In the lab, HfO2 (phase not stated) shows a smallest direct gap of 5.9 eV. We ran DFT-PBEsol on orthorhombic HfO2 in P2_12_12, no. 18 and found that its computed Eg^dir is 3.689 eV.
When the point defect Au_Sn[0] (site 1 of 2) in orthorhombic Sn2Ag3Au3 in Amm2, no. 38 (32-atom cell, from the pure elements) is calculated with DFT-PBE (remark: doubtful), the defect formation energy is -0.06 eV.
We ran WC on the point defect v_Cd[0] (site 2 of 3) in monoclinic ZnCd3MgTe5 in Cm, no. 8 (30-atom cell) and found that its computed largest Eg near the Fermi energy is 1.149 eV and its computed occupied-unoccupied gap is 0.000 eV.
When tetragonal ZnSO4 (1 0 0) in I-4, no. 82 (5.0 Å film) is calculated with DFT-PBEsol, the computed band-gap energy is 4.24 eV.
When cubic FeRu (1 1 0) in Pm-3m, no. 221 (8.4 Å film) is calculated with DFT-PBE, the magnetization M is 1.47 μB/atom.
We ran SevenNet-0 (machine-learned potential) on the point defect Al_Ni in rhombohedral NiRu in R-3m, no. 166 (1 in 16) and found that its energy of substitution is -1.51 eV.
We ran DFT-r2SCAN on β-HgCu2I4 and found that its heat of formation is -0.42 eV atom⁻¹.
We ran HSEsol on the point defect Cl_O (site 3 of 3) in rhombohedral ordered Mg0.8Zn0.2O in R-3m, no. 166 (1 in 20) (remark: doubtful) and found that its net spin magnetic moment per cell is 0.500 Bohr magnetons and its maximum site-projected spin moment is 0.073 Bohr magnetons.
When the point defect v_Zn[0] (site 4 of 4) in orthorhombic Zn4CdS4Se in Imm2, no. 44 (30-atom cell) is calculated with DFT-PBEsol (remark: doubtful: the moment doesn't fit the electron count, so bands are partly filled on this k-mesh), the computed largest Eg near the Fermi energy is 1.437 eV and the computed occupied-unoccupied gap is 0.000 eV.
We ran DFT-r2SCAN on the point defect v_Sb[0] (next to 4 Ga) in orthorhombic ordered In0.25Ga0.75Sb in Amm2, no. 38 (32-atom cell) and found that its mean outward relaxation of the nearest neighbours around the defect is -0.040 angstrom and its maximum atomic displacement in the host lattice is 0.559 angstrom.
We ran DFT (LDA) on the point defect Cu_Si[0] (10-fold site) in rhombohedral CuCoSi4 in R-3m, no. 166 (24-atom cell) and found that its near-Fermi-level density of states (DOS, window half-width ≈ 0.4 eV) is 0.343 states/eV per atom.
We ran DFT (LDA) on a 2D sheet of ordered GaSe0.5S0.5 (remark: doubtful) and found that its ionization energy is 5.94 eV.
When the point defect v_Mo[0] (site 3 of 3) in orthorhombic ordered W0.25Mo0.75S2 in Pmm2, no. 25 (24-atom cell) is calculated with PBE+D3(BJ) (remark: doubtful: the moment doesn't fit the electron count, so bands are partly filled on this k-mesh), the net spin magnetic moment per cell is 1.814 Bohr magnetons and the maximum site-projected spin moment is 0.191 Bohr magnetons.
When orthorhombic AlLaO3 in Imma, no. 74 is calculated with r2SCAN+D3(BJ), the largest normal-mode wavenumber at the simulation cell's Brillouin-zone center is 778.6 cm-1.
When the (001) surface of CoNiSi2 in P21 (8.8 Å film) is calculated with DFT-PBE, the computed band-gap energy is 0.00 eV.
We ran PBE+D3 on a thin film exposing the (111) face of Al (about 12 Å thick) and found that its workfunction is 4.10 eV.